Simulation summary

DFT (r2SCAN) predicts that Ti2GaB2 [P-6m2] has a net magnetization of 0.00 μB/atom. G₀W₀@r2SCAN, before the exciton gives HSQ (H2Si2O3) [#150] a calculated Eg (G0W0, no excitonic correction) of 10.73 eV. hybrid DFT (HSE06) gives MgP2Sn [#55] a calculated VBM–CBM gap of 1.40 eV. DFT (r2SCAN) gives AuF6GaSi [#1] a largest local moment of 0.07 μ_B, a saturation magnetization of 0.00 T and an absolute DOS spin polarization at EF of 43 %. DFT-PBEsol gives C2CoFeLu2 [#132] a mean atomic volume of 13.8 A^3/atom. DFT (r2SCAN) gives Ag3BaP [#63] (spin-paired calculation) a theoretical density of 7.22 g/cc, a crystal binding energy relative to isolated atoms of 3.31 eV per atom and a density of states at the Fermi level of 0.129 per eV per atom. DFT (r2SCAN) predicts that the (11-22) Hf2SeTe surface [#187] has a work function of 3.34 eV. DFT (r2SCAN) gives B2CaO8Si2 [#2] a net magnetization of 0.00 μB/atom.